{"compound": "Ag4PbMg7Ga4Se16", "space_group": "#81", "method": "HSEsol", "density [g/cm³]": 4.75}
{"compound": "sainfeldite (Ca5(HAsO4)2(AsO4)2·4H2O)", "expt.": "density = 3 g/cm³ (sainfeldite, X-ray density from cell)", "method": "DFT (r2SCAN)", "density [g/cm³]": 2.99, "energy above competing phases [meV/atom]": 0, "cohesive energy [eV/atom]": 4.50}
{"compound": "Ca4Cu3Ga", "space_group": "#26", "method": "DFT (r2SCAN)", "density [g/cm³]": 3.57, "energy above competing phases [meV/atom]": 21, "cohesive energy [eV/atom]": 3.06, "states at Fermi level [per eV per atom]": 0.62}
{"compound": "K9Sc6Sb7Se24", "space_group": "C2/m", "method": "r2SCAN+rVV10", "density [g/cm³]": 4.50, "energy above competing phases [meV/atom]": 27, "cohesive energy [eV/atom]": 3.79}
{"compound": "Be2SbI", "space_group": "Pna21", "method": "DFT (r2SCAN)", "density [g/cm³]": 4.58, "energy above competing phases [meV/atom]": 226, "cohesive energy [eV/atom]": 2.88}
{"compound": "RbCuGaAlS4", "space_group": "#15", "method": "DFT (r2SCAN)", "density [g/cm³]": 3.47, "energy above competing phases [meV/atom]": 8, "cohesive energy [eV/atom]": 3.98}
{"compound": "NaBa4Lu3H6O6", "space_group": "#167", "method": "DFT (r2SCAN)", "density [g/cm³]": 6.34, "energy above competing phases [meV/atom]": 35, "cohesive energy [eV/atom]": 4.78}
{"compound": "La5Os2Si2Sb2O3Br", "space_group": "P4/nmm", "method": "r2SCAN+rVV10", "density [g/cm³]": 7.70, "energy above competing phases [meV/atom]": 16, "cohesive energy [eV/atom]": 6.34, "states at Fermi level [per eV per atom]": 0.30}
{"compound": "CuMg2AlTe4", "space_group": "#121", "method": "r2SCAN+rVV10", "density [g/cm³]": 4.48, "energy above competing phases [meV/atom]": 26, "cohesive energy [eV/atom]": 3.38}
{"compound": "KInSe2", "space_group": "I4/mcm", "method": "DFT (r2SCAN)", "density [g/cm³]": 4.49, "energy above competing phases [meV/atom]": -76, "cohesive energy [eV/atom]": 3.19}
{"compound": "Cs2Sn2W3O12", "space_group": "P213", "method": "DFT (r2SCAN)", "density [g/cm³]": 5.37, "energy above competing phases [meV/atom]": 75, "cohesive energy [eV/atom]": 5.59}
{"compound": "PbIn6Hf(BO3)8", "space_group": "#148", "method": "DFT (r2SCAN)", "density [g/cm³]": 5.87, "energy above competing phases [meV/atom]": 36, "cohesive energy [eV/atom]": 5.89}